DFT results

At the TASK on r2SCAN geometries level, AlAs (F-43m) with C on 1.56% of the Al sites (3.4×10²⁰ cm⁻³) (periodic array of neutral dopants, at the undoped r2SCAN lattice, no spin-orbit coupling) (remark: not checked against measurements) shows a calculated mean energy of the minority-spin C s level in the gap (above the valence band edge) of 1.76 eV, a calculated bottom of the minority-spin C s level in the gap (above the valence band edge) of 1.50 eV, a calculated top of the minority-spin C s level in the gap (above the valence band edge) of 1.83 eV, a filling of the minority-spin C s level in the gap of 4 % and a share on C of the minority-spin C s level in the gap of 25 %.